First-principles data

[r2SCAN] Ca2ZnO3 (Cmc21) (remark: signs depend on the cell's orientation): piezoelectric strain constant d15 = 1.5 pC/N, piezoelectric strain constant d24 = 2.0 pC/N, piezoelectric strain constant d31 = 2.0 pC/N, piezoelectric strain constant d32 = 9.0 pC/N, piezoelectric strain constant d33 = -17.9 pC/N